DFT results

| crystal | system | functional | remark | result |
|---|---|---|---|---|
| Ca/Sn co-substituted wurtzite AlN with cation-site fractions of 25% Ca and 25% Sn | stress-free, Al24Ca12Sn12N48 SQS supercell, one configuration, monodomain | HSE06 | the same calculation in r2SCAN+rVV10 missed its lab check | piezoelectric constant d33 11.3 pm/V; piezoelectric constant d31 -4.9 pm/V; piezoelectric constant d15 -5.1 pm/V; piezoelectric constant d33,f of a clamped film (along c) 6.93 pm/V |
| ferroelectric orthorhombic HfO2 (space group Pca21) with 6.25% of the anion sites occupied by Se | zero stress, Hf32O60Se4 supercell, single domain, axis 1 ∥ long axis, axis 3 ∥ P (fluorite reference) | HSE06 | not checked against measurements | piezoelectric constant d33 -3.9 pm/V; piezoelectric constant d31 -3.1 pm/V; piezoelectric constant d32 0.9 pm/V; piezoelectric constant d15 -1.6 pm/V; piezoelectric constant d24 5.4 pm/V; piezoelectric constant d33,f of a clamped film (along c) -4.51 pm/V |